DFT results

α-cristobalite SiO2(101) slab bearing 4.9 single silanols (≡Si-OH) per square nanometer of surface, band of the O-H stretch of weakly hydrogen-bonded OH bonded to Si (the higher in wavenumber of 2 such; one mode per cell) at the reacting site before the step O-Hf(C5H5)2Cl* + H2O → O-Hf(C5H5)2(OH)* + HCl (earlier: HfCp2Cl2 binds at O-H and loses Cl as HCl), 1.6 nm² cell by GGA-PBEsol (remark: not checked against measurements) → infrared intensity per cell for polarization perpendicular to the surface 5.7 km/mol
gas-phase dissociative ionization e⁻ + YEt2(OH) → YEt(OH) + C2H5⁺ + 2 e⁻ by B2GP-PLYP-D3(BJ)//ωB97X-D3(BJ) (remark: not checked against measurements) → thermodynamic energy threshold E_thr at 0 K 10.71 eV
interstitial oxygen close to the interface between Al2O3 and Al0.25Ga0.75N(0001), 0.5 Å into the Al0.25Ga0.75N from interface 1, the Ga face, (0001), of Al0.25Ga0.75N against Al2O3, bonded to 1 Al + 3 Ga at charge +2, bonded to 1 Al + 2 Ga at charge -2 by r²SCAN (remark: one site in one model; includes a wider rearrangement of the stack; the defect moves or rebonds away from this site; its depth differs with its charge; the same calculation in HSE06 missed its lab check) → thermodynamic charge transition level ε(0/-2) referenced to the Al0.25Ga0.75N valence band maximum 2.44 eV
Ruddlesden-Popper Sr4Ti3O10 in which La occupies 1 of the Sr sites and Sc occupies 1 of the Ti sites in each 2-formula-unit cell, lowest arrangement found, stress-free, space group P1, the ideal Ruddlesden-Popper cell's axes a ≤ b, single domain at 0 K and fixed strain by DFT-LDA (remark: the same calculation in r2SCAN+rVV10 missed its lab check; the Ruddlesden-Popper cell can't hold tilts that may lower it; the cell is polar, so this may be a frozen ferroelectric's response) → mean static relative permittivity 71.4, static dielectric tensor component εaa 99.2, static εr along b 85.0, static εr along c 30.0
F-terminated m-HfO2(-111) (18.3 F nm⁻²), surface Hf atom (bonded to 3 O, 4 F and H; 2.1 Å below the adsorbate-free surface's top heavy atom) beside intact adsorbed SiH2(NHtBu)2, coverage 0.76 per nm² by PBEsol ΔSCF on r2SCAN+rVV10 geometries (remark: its lab check passed, but had no case like this; the surface is metastable, as it has a lower form; its calibration, in a metal, may not carry over; a bond of the surface opens; less sure, as electrons probably drifted into a level that the hole pulls down; less sure for a transition metal in a compound) → Hf 4f7/2 core ionization energy (relative to the vacuum level of the surface with no adsorbate, calibrated using one experimental peak) 23.84 eV
amorphous Ga-Zn oxide (Ga:Zn = 1:1), O atom (bonded to 1 Ga and 2 Zn; 3.20 Å from the defect) at an O vacancy (charge +2; the missing O was bonded to 1 Ga and 3 Zn; nearest metals Ga at 2.1 Å, Zn at 2.7 Å, Zn at 2.8 Å, Zn at 2.9 Å and Ga at 3.2 Å) by HSE06 on r2SCAN geometries (remark: such values missed their lab check; a learned potential made the glass; includes a lasting rearrangement of the glass) → C_Q (e²qQ/h) of ¹⁷O 5.82 MHz
the reaction HCHO* → CH2* + O* on Ru(0001) precovered with 1.9 (MeCp) per nm², 1.59 nm² cell by harmonic transition-state theory on r2SCAN+rVV10//rev-vdW-DF2 (remark: the same calculation in rev-vdW-DF2 missed its lab check on clean surfaces' barriers) → lg(k_fwd/s⁻¹) at 200 °C 2.6, lg(k_fwd/s⁻¹) at 300 °C 4.4, lg(k_fwd/s⁻¹) at 400 °C 5.7, log₁₀(k_−1/s⁻¹), reverse step, per site with θ = 1 for each reacting adsorbate, T = 300 °C -4.8
a shorted capacitor of wurtzite AlN (0001) between RuAl(110) electrodes, 8 cation planes thick, CsCl-type RuAl strained to fit the film, abrupt single-domain model, polarized from bottom to top, with one N vacancy in the outermost layer at the bottom interface, one per 83 Å², neutral cell, planes counted from the interface that the polarization points away from by r2SCAN+rVV10 (remark: not checked against measurements; the electrode is strained by up to 6.2%; an electrode reconstructed) → defect-induced Δ(E_band − EF) in cation plane 7 0.07 eV, defect-induced Δ(E_band − EF) in cation plane 8 0.03 eV
an As vacancy near the interface of pseudomorphic Al0.25Ga0.75As on GaAs(001), 6.4 Å into the GaAs from interface 1, at a site bonded to 4 Ga by HSE (remark: one site in one model) → total spin magnetic moment (q = +3) 0.00 μB, minimum gallium–gallium separation across the vacancy in the +3 charge state 4.85 Å
reaction Rh(C2H4)2(acac)* → Rh(CH3C(O)CHC(CH2)O)(C2H4)2* + H* on Rh(211) precovered with 7.9 O per nm², 1.78 nm² cell, acac: acetylacetonate by r2SCAN+rVV10//rev-vdW-DF2 (remark: the same calculation in rev-vdW-DF2 missed its lab check on clean surfaces' barriers; the surface itself rearranges; any barrier to entering the layer is left out; the slab's lower magnetic state isn't used) → saddle-point energy with respect to the gaseous reactant -0.58 eV
clean hexagonal La2O3(0001) slab, ordered monolayer of the thiol C8H18S (R-SH → RS* + H*, R = octyl, H* on a surface anion) by BEEF-vdW on rev-vdW-DF2 geometries (remark: not checked against measurements; a small difference, which magnifies errors; at one density or more, includes a rearrangement of the surface) → reaction energy per additional molecule as coverage goes from 2.99 to 3.74 nm⁻² (negative if favourable) -2.5 eV, reaction energy per additional molecule as coverage goes from 3.74 to 4.99 nm⁻² (negative if favourable) 1.9 eV
amorphous phase of In-Ga-Zn-O with 2:3:1 cation stoichiometry, Ga atom (bonded to 4 O; 2.80 Å from the defect) at an O vacancy (charge 0; the missing O was bonded to 3 In and 1 Ga; nearest metals In at 1.7 Å, In at 2.3 Å, Ga at 2.5 Å, Ga at 2.8 Å and In at 2.8 Å) by r²SCAN (remark: such values missed their lab check; a learned potential made the glass; the sign means little, as η is near 1) → ⁷¹Ga NMR quadrupolar coupling parameter C_Q -20.4 MHz, EFG asymmetry parameter η 0.98
the reaction (CH3)2NNH2* → N(CH3)2* + NH2* on Mo(110) precovered with 2.7 CH2CHCH2 per nm², 1.12 nm² cell by r2SCAN+rVV10//rev-vdW-DF2 (remark: the same calculation in rev-vdW-DF2 missed its lab check on clean surfaces' barriers; the layer rearranges into a higher form than its reference, and a lower one may exist; any barrier to entering the layer is left out) → saddle-point energy with respect to the gaseous reactant -0.64 eV
interstitial oxygen close to the interface between Al2O3 and GaN(0001), 5.9 Å into the GaN from interface 1, the Ga face, (0001), of GaN against Al2O3, bonded to 4 Ga at charge +2, bonded to 3 Ga + 1 N at charge 0, Fermi level at the VBM of GaN, against O2 molecules by HISS (remark: one site in one model; not checked against measurements) → formation energy (q = 0) 1.70 eV
fluorinated monoclinic ZrO2(-111) surface at a F coverage of 18.0 nm⁻², reaction Zr* + 4 F* + 3 iPrOH(g) → Zr vacancy + ZrF(OiPr)3(g) + 3 HF(g) at a top Zr atom (originally bonded to 6 F; already out on the surface, 6.4 Å from its lattice site), in a rebuilt form of the surface, 1.33 nm² cell by HSE06-D3(BJ)//r2SCAN+rVV10 (remark: r2SCAN+rVV10 missed its lab check on which materials etch; the surface has many rebuilt forms, and lower ones may exist; the surface is metastable, as it has a lower form) → overall ΔE per removed atom 3.52 eV
Si0.5Ge0.5(100)(2×1) with two H per dimer (one on each atom), etch step (*Si)GeH3 + *Ge-H → *Si + *Ge + GeH4(g) (GeH4 leaving, with a neighbour's H; once the site has reacted with 2 H2), at the Ge that starts bonded to H at 1.53, H at 1.53, H at 1.54 and Si at 2.40 Å, whose 2.40 Å bond breaks, 1.22 nm² cell by RPBE//r2SCAN+rVV10 (remark: not checked against measurements; may include the relief of strain in an etched pit; one random arrangement of the alloy) → ΔE to the adsorbed products, before desorption 0.55 eV
the reaction BHOC(CF3)(CHC(CF3)(O))* → hfac* + BH* on Ir(100), hfac: hexafluoroacetylacetonate by rev-vdW-DF2 → d(B–O) at the transition state for the bond being cleaved 1.93 Å, modulus of the imaginary harmonic frequency of the transition structure on a rigid slab 322 cm⁻¹, q_ads(TS), net Bader charge -0.66 e, ZPE(TS) − ZPE(reactant state) -0.06 eV
conversion of Si(NH2)(OSiH3)2(NHSiH3) and H2O2 to SiH3(NH2) and Si(NH2)(OOH)(OSiH3)2 in an aqueous medium, undissociated molecules at 1 mol/L in pure water, no explicit solvent by r2SCAN-D4/SMD//B3LYP-D4 (remark: checked against only a few measurements) → reaction Gibbs energy ΔrG at 25 °C -20.2 kJ/mol
hydroxyl-covered anatase TiO2(001) with a terminal OH density of 4.7 × 10¹⁴ cm⁻², O atom (bonded to H and C; donating an H bond to O) of intact adsorbed EtCOOH, coverage 0.78 per nm² by PBEsol ΔSCF on r2SCAN+rVV10 geometries (remark: the real surface's full reconstruction is left out) → O 1s core ionization energy (relative to the vacuum level of the surface with no adsorbate, calibrated using one experimental peak) 538.43 eV, XPS chemical shift of O 1s from the substrate component 2.74 eV
diamond-cubic Ge (Fd-3m), P on Ge's site next to P on Ge's site, net spin 1 μB at charge +1 and 0 μB at charge 0 by r²SCAN (remark: the pair isn't bound at some charges; such energies were too low in their lab check) → vertical photoluminescence energy for electron capture at charge +1 0.13 eV, E_abs for electron photoemission to the conduction band from q = 0 (vertical) 0.37 eV, vertical emission energy for radiative capture of a hole by the defect in charge state 0 0.08 eV, vertical absorption energy for exciting a valence band electron to the defect at charge +1 0.32 eV
subsurface interstitial H under the Pd(111) surface, the most weakly bound atom of an adsorbed layer of 10.1 H atoms/nm² (6 per cell), with the others left on the surface, most stable site up to 2.15 Å deep by RPBE on rescaled rev-vdW-DF2 geometries (remark: the same calculation in rev-vdW-DF2 missed its lab check on pure metals) → E_rel with respect to H_ads 0.33 eV
clean AlN(0001) 2x2, Al adatom model, reaction N2H4(g) → NH2* + NH2* (dissociative adsorption; NH2 goes to the Al adatom and NH2 to the Al rest atom) at an adatom and the nearest rest atom (bare Al and bare Al), 1.00 nm² cell by r2SCAN+rVV10 → r(N-Al) of the shorter of the two newly formed bonds in the final state 1.79 Å, length of the longer of the two newly formed N–Al bonds in the product 1.91 Å
gas-phase protolysis of SiH2(CH3)(N(CH3)2) by H2 to SiH3N(CH3)2 + CH4 by ωB97M-V//ωB97X-D3(BJ) → κ_Eckart (highest TS, 100 °C) 9.7, κ_Eckart (highest TS, 200 °C) 3.1, κ_Eckart (highest TS, 300 °C) 2, κ_Eckart (highest TS, 400 °C) 1.6
pre-reactive complex for the protonolysis reaction Ir(CH3O)F5 + CH3OH → Ir(CH3O)2F4 + HF in the gas phase, quartet by r2SCAN-D4//ωB97X-D3(BJ) (remark: not checked against measurements; strong spin-orbit coupling is left out) → enthalpy at 298 K with respect to the infinitely separated reactants 17.9 kJ/mol
B≡Si3 in place of •C≡Si3 near the {0001} 4H-SiC–SiO2 interface, 1.0 Å into the 4H-SiC from interface 2, the C face, (000-1), of 4H-SiC against SiO2 by TASK (remark: one site in one model; shallow levels aren't counted) → trap charge state in equilibrium with EF at Ev of 4H-SiC 1 e, q at EF = E_CBM (4H-SiC) -1 e
cubic Y2O3, substitutional vanadium on the Y site, on the Y site with 6 O neighbours at a mean 2.28 Å, net spin 1 μB at charge +1 and 2 μB at charge 0 by r²SCAN (remark: this method missed its lab check) → transition level ε(0/+) measured from the VBM 2.22 eV, transition level ε(0/+) measured down from the CBM 2.45 eV
H2PO4⁻-assisted hydrolysis of the Si–N bond in Si(NH2)3-N(SiH3)2 (a silicon nitride cluster model) in aqueous solution, 3 further explicit waters, etchant at 1 mol/L, associative path by r2SCAN-D4/SMD//B3LYP-D4 (remark: this method missed its lab check; another of the molecules may react from a side branch more easily; a lower path may exist; ωB97M-V's Si-N barriers are far below those from measured etch rates) → Gibbs energy of activation at 25 °C taken as the largest increase from the reactants or any preceding minimum 44.7 kJ/mol, log10 of the Eyring rate constant per bond (s⁻¹) at 25 °C and 1 M etchant 5.0
amorphous In-Ga-Zn oxide (In:Ga:Zn = 4:1:1), Ga atom (bonded to 4 O; 3.95 Å from the defect) at an O vacancy (charge 0; the missing O was bonded to 2 In, 1 Ga and 1 Zn; nearest metals Zn at 1.7 Å, Ga at 2.0 Å, In at 2.4 Å, In at 2.6 Å and Ga at 3.2 Å) by r²SCAN (remark: not checked against measurements; a learned potential made the glass; with the core hole its sign may differ) → ΔEB(Ga 1s, initial state) with respect to the pristine-film Ga average 0.02 eV, initial-state ΔBE(Ga 1s) vs. the same atom without the defect 0.15 eV
B occupying a lattice site of Si with additional H near the interface between a film of HfO2 and its Si(001) substrate, 8.6 Å into the Si from interface 1, the upper (001) face of Si against HfO2 by HSE (remark: one site in one model; not checked against measurements) → dissociation energy for release of a free H atom, defect charge q = -1 in both initial and final states 1.02 eV, H detachment energy to a free atom (electron chemical potential at the Si valence band top, positive if bound) 2.34 eV, binding energy relative to an isolated H atom with the Fermi level at Si midgap (positive = bound) 1.78 eV, E_bind (isolated H atom reference, EF = E_CBM(Si), > 0 if bound) 1.21 eV
amorphous phase of In-Ga-Zn-O with 1:3:6 cation stoichiometry, Zn atom (with a share of the trapped electrons; neighbours O at 2.03, 2.06 and 2.07 Å; nearest metal Ga at 2.56 Å; 1.42 Å from the defect) at an O vacancy (charge 0; the missing O was bonded to 1 Ga and 3 Zn; nearest metals Zn at 1.4 Å, Ga at 1.6 Å, Zn at 2.4 Å, Zn at 2.6 Å and Zn at 3.3 Å) by LAK ΔSCF on r2SCAN geometries (remark: not checked against measurements; a learned potential made the glass; includes a lasting rearrangement of the glass) → Zn 2p chemical shift in binding energy, referenced to the average of all Zn sites in the defect-free film 0.01 eV
chlorinated α-Al2O3(0001), with 5.1 terminal Cl and 5.1 bridging OH per nm², recoil ejection of Cl from the surface, kick along the outward normal to the Cl atom, which has 1 Cl-Al bond to the surface and is outermost, 1.37 nm² cell at 0 K by r²SCAN → chlorine–aluminum bond length to the surface before the kick 2.09 Å, q(Cl) of the kicked atom (Bader partitioning, before recoil) -0.79 e, mean Bader charge on the bonded Al neighbors before the kick 2.45 e
TaN (tantalum nitride) (P-6m2, No. 187), Bi diffusion by exchange with a vacancy, on Ta's site, paired with a vacancy of Ta by r²SCAN (remark: a structure wasn't relaxed in its final electronic state) → Bader charge of Bi in the lowest-energy configuration 0.96 e, local magnetic moment on Bi in the most stable configuration 0.01 μB, ΔV_rel (ground state) 4.6 Å3, closest Bi-N contact in the lowest-energy structure 2.34 Å, closest Bi-Ta contact in the lowest-energy structure 2.96 Å